First-principles data

| crystal | system | method | remark | Co 2p3/2 core-electron binding energy (CEBE) from EF on a scale anchored to one measured line [eV] |
|---|---|---|---|---|
| clean Co(0001) | surface Co atom (bonded to 9 Co, and to Ru of the adsorbate; 0.1 Å below the adsorbate-free surface's top heavy atom) beside the adsorbed product of the step Ru(dmbd)(CO)3 → Ru(dmbd)(CO)2* + CO* (dmbd = 2,3-dimethylbutadiene), 1.19 nm⁻² coverage | PBEsol ΔSCF on r²SCAN+rVV10 geometries | its lab check passed, but had no case like this; its calibration, in a metal, may not carry over; the product may have lower forms; about the mean of a spin-split line | 778.30 |
| bare CoSi2(111), ending in a Si-Co-Si trilayer | surface Co atom (bonded to 7 Si, and to C of the adsorbate; 0.4 Å below the adsorbate-free surface's top heavy atom) beside reacted CF3 (split into CF2 (on Co and Si) and F (on Si)), coverage 0.91 per nm² | r²SCAN ΔSCF on r²SCAN+rVV10 geometries | its lab check passed, but had no case like this; its calibration, in a metal, may not carry over; other products may be lower | 778.51 |